Calculations on a neutral antimony antisite on the tellurium site (Sb_Te) (site 2 of 5) in BiSb3SeTe5 (Cm, #8) (30-atom supercell, elemental reference states) with PBE+D3 (remark: doubtful: it includes the strain energy of another functional's geometry) yield an energy of formation of 0.62 eV.

Calculations on a zirconium substitutional on hafnium (Zr_Hf) in polar orthorhombic hafnium oxide (Pca2_1, #29) (Zr doping level: 25%) with PBE yield an a of 5.296 Å, a lattice constant b of 5.077 Å, a c-axis length of 5.107 Å, an average distance from the dopant site to its 7 nearest neighbors of 2.178 Å and a volume change per atom of 0.442 %.

With PBE+D4, we obtain for B2AsSb(11-20) surface (R3m, #160) (5.3 Å slab) a surface energy γ of 1.54 J/m².

With PBE, we obtain for m-zirconia(001) surface (7.8 Å slab) a valence band maximum below the vacuum level of 7.11 eV.

With RPBE, we obtain for a (10-10) film of RhBi (about 7 Å thick, with Zn for the outermost Bi) a work function of 4.18 eV.

Calculations on CdZn5Te2SSe3 (Cm, #8) with Stillinger-Weber (force field) yield a K0 of 73 GPa.

Calculations on germanium diselenide (GeSe2) (Fdd2, #43) with HSE06 yield a computed bandgap energy of 2.47 eV. In experiments on GeSe2 (amorphous, glass), the optical gap is 2.24 eV (approximate).

With PBE, we obtain for Cu2InGaO4(11-20) surface (P-3m1, #164) (6.4 Å slab) an average distance from each atom to its closest neighbor of 1.889 Å, a film thickness (nucleus to nucleus) of 5.179 Å and a minimum atomic pair distance r_min of 1.848 Å.

With WC, we obtain for the (001) surface of Nb5Se2S2 (C2/m) (6.9 Å film) a work function of 3.42 eV.

Calculations on Ca2SeTe (R3m, #160) with r2SCAN yield a ΔHf of -1.81 eV atom⁻¹.

With PBEsol, we obtain for a (110)-oriented film of PtGa (about 10 Å thick, with aluminum in place of the outermost gallium) an average distance from each atom to its closest neighbor of 2.512 Å, a distance between the outermost atomic planes of 9.531 Å and a substituent–host nearest-neighbor distance in the film of 2.476 Å.

Calculations on a neutral tungsten antisite on the niobium site (W_Nb) (next to 6 S) in Nb2W2S7Se (P3m1, #156) (supercell of 36 atoms) with PBE+D3(BJ) yield a mean radial displacement of the defect's first coordination shell (positive outward) of -0.039 Å and a maximum host-atom displacement Δr_max of 0.041 Å.